Simulation summary

r2SCAN+rVV10 gives the reaction [C2H3N3]* + Ru(tmm)(CO)3 → [C2H3N3]Ru(tmm)(CO)2* + CO (Ru(tmm)(CO)3 = tricarbonyl(trimethylenemethane)ruthenium) at a full inhibitor layer of 1,2,4-triazole (bound by triazole → C2H3N3*; 3.8 per nm²) on clean Ru(0001) surface (1.57 nm² cell) (remark: not checked against measurements; the separated products may be too high) a reaction energy between isolated reactants and isolated products of 0.73 eV. RPBE//rev-vdW-DF2 predicts that AlHI2* dissociation to AlHI* + I* at the (110) surface of molybdenum (remark: this method puts whole depositions too far uphill; a bond is so stretched that an adsorbate may be little more than its pieces; an adsorbate has partly split) has a surface reaction energy ΔE, each adsorbate in its own cell of -0.14 eV.